DFT results

Within DFT-r2SCAN, a Si dangling bond (backed by two Si and one Ge) with added F near the interface of SiO2 on Si0.5Ge0.5(001) strained to Si (0.8 Å from interface 2 on the Si0.5Ge0.5 side) (remark: one site in one model; the site was built around H, so may be tight; a lower structure may be missing; not checked against measurements) is found to have a binding energy of F relative to an interstitial F 8.4 Å into the Si0.5Ge0.5, EF at the VBM of Si0.5Ge0.5 (positive = bound) of 2.79 eV, a binding energy (positive if bound) relative to interstitial F 8.4 Å into the Si0.5Ge0.5, Fermi level at mid-gap of Si0.5Ge0.5 of 2.84 eV and a dissociation energy to interstitial F 8.4 Å inside the Si0.5Ge0.5, Fermi level at the bottom of the Si0.5Ge0.5 conduction band of 2.42 eV.